When the Nb–Os pair (neutral atoms, isolated) (lowest potential curve found, separated-atom asymptote set to zero) is calculated with scalar-relativistic CCSD(T) (remark: not checked against measurements), the interaction energy at a separation of 0.9 Å is 375.0 eV and the interaction energy at a separation of 1 Å is 222.3 eV. When the O–Sn pair (neutral atoms, isolated) (lowest potential curve found, separated-atom asymptote set to zero) is calculated with scalar-relativistic ωB97M-V (remark: not checked against measurements), the interaction energy at a separation of 1.1 Å is 37.99 eV, the interaction energy at a separation of 1.2 Å is 20.29 eV, the interaction energy at a separation of 1.3 Å is 9.037 eV, the interaction energy at a separation of 1.4 Å is 2.139 eV, the interaction energy at a separation of 1.5 Å is -1.907 eV and the interaction energy at a separation of 1.6 Å is -4.118 eV. We ran scalar-relativistic PBE0 on the Sb–Ta pair (neutral atoms, isolated) (lowest potential curve found, separated-atom asymptote set to zero) (remark: not checked against measurements) and found that its interaction energy at a separation of 0.4 Å is 8175.8 eV, its interaction energy at a separation of 0.45 Å is 5633.3 eV, its interaction energy at a separation of 0.5 Å is 4003.3 eV, its interaction energy at a separation of 0.6 Å is 2176.5 eV, its interaction energy at a separation of 0.7 Å is 1244.6 eV and its interaction energy at a separation of 0.8 Å is 732.2 eV. When the As–La pair (neutral atoms, isolated) (lowest potential curve found, separated-atom asymptote set to zero) is calculated with scalar-relativistic Hartree-Fock (remark: not checked against measurements), the interaction energy at a separation of 1.3 Å is 71.18 eV, the interaction energy at a separation of 1.4 Å is 48.65 eV, the interaction energy at a separation of 1.5 Å is 33.16 eV, the interaction energy at a separation of 1.6 Å is 22.29 eV, the interaction energy at a separation of 1.8 Å is 9.427 eV and the interaction energy at a separation of 2 Å is 3.373 eV. When the Zn–Os pair (neutral atoms, isolated) (lowest potential curve found, separated-atom asymptote set to zero) is calculated with scalar-relativistic Hartree-Fock (remark: not checked against measurements), the interaction energy at a separation of 0.8 Å is 448.1 eV and the interaction energy at a separation of 0.9 Å is 270.0 eV. When the Mo–W pair (neutral atoms, isolated) (lowest potential curve found, separated-atom asymptote set to zero) is calculated with scalar-relativistic PBE0 (remark: not checked against measurements; lacks spin-orbit coupling, which matters here), the interaction energy at a separation of 1.1 Å is 127.1 eV, the interaction energy at a separation of 1.2 Å is 74.40 eV, the interaction energy at a separation of 1.3 Å is 42.21 eV, the interaction energy at a separation of 1.4 Å is 22.52 eV, the interaction energy at a separation of 1.5 Å is 10.69 eV and the interaction energy at a separation of 1.6 Å is 3.818 eV. We ran scalar-relativistic CCSD(T) on an isolated pair of neutral Cu and Sr atoms (lowest electronic state found, relative to the separate atoms) (remark: not checked against measurements) and found that its interaction energy at a separation of 0.35 Å is 4827.8 eV, its interaction energy at a separation of 0.4 Å is 3370.2 eV, its interaction energy at a separation of 0.45 Å is 2413.7 eV, its interaction energy at a separation of 0.5 Å is 1758.7 eV, its interaction energy at a separation of 0.6 Å is 998.1 eV and its interaction energy at a separation of 0.7 Å is 552.7 eV. When the Ne–Ge pair (neutral atoms, isolated) (lowest potential curve found, separated-atom asymptote set to zero) is calculated with scalar-relativistic ωB97M-V (remark: not checked against measurements), the interaction energy at a separation of 0.45 Å is 876.6 eV, the interaction energy at a separation of 0.5 Å is 645.3 eV, the interaction energy at a separation of 0.6 Å is 373.2 eV, the interaction energy at a separation of 0.7 Å is 229.6 eV, the interaction energy at a separation of 0.8 Å is 138.5 eV and the interaction energy at a separation of 0.9 Å is 82.60 eV. When the Ni–Xe pair (neutral atoms, isolated) (lowest potential curve found, separated-atom asymptote set to zero) is calculated with scalar-relativistic MP2 (remark: not checked against measurements), the interaction energy at a separation of 1.4 Å is 23.03 eV, the interaction energy at a separation of 2.2 Å is 0.453 eV, the interaction energy at a separation of 2.4 Å is 0.088 eV and the interaction energy at a separation of 2.6 Å is -0.040 eV. When the H–W pair (neutral atoms, isolated) (lowest potential curve found, separated-atom asymptote set to zero) is calculated with scalar-relativistic ωB97M-V (remark: not checked against measurements; lacks spin-orbit coupling, which matters here), the interaction energy at a separation of 1 Å is 7.799 eV, the interaction energy at a separation of 1.1 Å is 3.688 eV, the interaction energy at a separation of 1.2 Å is 0.940 eV, the interaction energy at a separation of 1.3 Å is -0.820 eV and the interaction energy at a separation of 1.4 Å is -1.909 eV. We ran scalar-relativistic ωB97M-V on the Cr–La pair (neutral atoms, isolated) (lowest potential curve found, separated-atom asymptote set to zero) (remark: not checked against measurements) and found that its interaction energy at a separation of 0.3 Å is 8383.8 eV, its interaction energy at a separation of 0.35 Å is 5660.2 eV, its interaction energy at a separation of 0.4 Å is 3977.2 eV, its interaction energy at a separation of 0.45 Å is 2843.2 eV, its interaction energy at a separation of 0.5 Å is 2032.9 eV and its interaction energy at a separation of 0.6 Å is 1091.1 eV. We ran scalar-relativistic CCSD(T) on the Ge–Xe pair (neutral atoms, isolated) (lowest potential curve found, separated-atom asymptote set to zero) (remark: not checked against measurements) and found that its interaction energy at a separation of 2.2 Å is 2.293 eV, its interaction energy at a separation of 2.4 Å is 0.991 eV, its interaction energy at a separation of 2.6 Å is 0.366 eV, its interaction energy at a separation of 2.8 Å is 0.079 eV and its interaction energy at a separation of 3 Å is -0.042 eV.